Compound; Symmetry; Case; Method; 50% thermal conductivity accumulation frequency at 100 nm grain size [cm-1]; 90% thermal conductivity accumulation frequency at 100 nm grain size [cm-1]
ordered Mg0.9375Zn0.0625O; P4/mmm, no. 123; at a temperature of 300 K; r2SCAN; 233; 437
Cd3BeO4; Pmn2_1, no. 31; at a temperature of 300 K; r2SCAN; 56; 129
In2Se5; I4/m, no. 87; at a temperature of 600 K; r²SCAN+rVV10; 36; 94
RbV(SO4)2; R-3; at 300 K; r²SCAN+U; 76; 340
Ba5TeSe4; Immm; at 600 K; r²SCAN+rVV10; 53; 89
calcium selenate; I4_1/a, no. 88; at a temperature of 300 K; r2SCAN; 96; 210
strontium thiogallate; I422, no. 97; at a temperature of 600 K; r2SCAN; 81; 163
Ca2RuSbO6; P2_1/c, no. 14; at a temperature of 600 K; r2SCAN; 85; 261